When an ordered substitutional alloy with Cr occupying 1/16 of the Cu sites in copper in No. 225 (neutral Cu15Cr cell of symmetry Im-3m, in tension along [110], other stresses relaxed) is calculated with DFT-PBEsol, the tensile Cauchy stress σ at a strain of 1% is 1.47 GPa, the tensile Cauchy stress σ at a strain of 2.5% is 3.22 GPa, the tensile Cauchy stress σ at a strain of 5% is 5.02 GPa, the tensile Cauchy stress σ at a strain of 6.2% is 5.39 GPa, the tensile Cauchy stress σ at a strain of 7.5% is 5.50 GPa and the tensile Cauchy stress σ at a strain of 8.1% is 5.44 GPa.